First-principles data

* clean RuAl(110), surface Ru atom (bonded to 6 Al and 4 Ru, and to C and O of the adsorbate; 0.1 Å above the adsorbate-free surface's top heavy atom; one of 3 alike) beside intact adsorbed W(CO)6, coverage 1.00 × 10¹⁴ cm⁻²: PBEsol ΔSCF on r2SCAN+rVV10 geometries (remark: its lab check passed, but had no case like this; its calibration, in a metal, may not carry over; at best metastable, as a reacted form is lower) Ru 3d5/2 core-level binding energy relative to EF (calibrated against one experimental peak) 278.98 eV
* Ru(0001)-(1×1)-H with H in all fcc hollows, surface Ru atom (bonded to 4 H and 9 Ru; 0.1 Å above the adsorbate-free surface's top heavy atom) beside intact adsorbed NH2, coverage 0.99 × 10¹⁴ cm⁻²: PBEsol ΔSCF on r2SCAN+rVV10 geometries (remark: at best metastable, as a reacted form is lower; a bond of the surface opens) Ru 3d5/2 core-level binding energy relative to EF (calibrated against one experimental peak) 279.91 eV, Ru 3d5/2 chemical shift referenced to the substrate's own Ru 3d5/2 line -0.08 eV